| Compound | Space group | System | experiment | Functional | Result |
|---|---|---|---|---|---|
| Mo3B2 | P4/mbm | neutral B vacancy, 30-atom cell | - | DFT-PBE | largest displacement of a host atom 0.047 angstrom |
| zinc-blende GaP | F-43m | (110) surface, 7.8 Å film | electron affinity 3.45 eV (single crystal, (110) face, cleaved surface, approximate preliminary value, photoemission) | PBE+D3 | EA 3.93 eV |